Q: What does rev-vdW-DF2 give for a 6-atom W cluster on the bare α-MoO3(010) surface (lowest-energy structure found, unreacted with the surface) (remark: the same calculation in r2SCAN+rVV10 missed its lab check; may include a change of the surface itself; an atom lies within the surface; includes a change of depth between the clusters; a larger cell may hold a lower, longer shape; rests on an intact structure that is metastable against reacting with the surface)?
A: The energy to split into supported clusters of 4 and 2 atoms is -1.95 eV.

Task: estimate the r2SCAN+rVV10 result for a 6-atom Mn cluster on monolayer MoSe2 (lowest form found, unreacted with the surface) (remark: this method missed its lab check; rests on an intact structure that is metastable against reacting with the surface; its magnetic state differs between methods).
Answer: energy to split into supported clusters of 4 and 2 atoms 1.87 eV and energy to split into supported clusters of 3 and 3 atoms 1.83 eV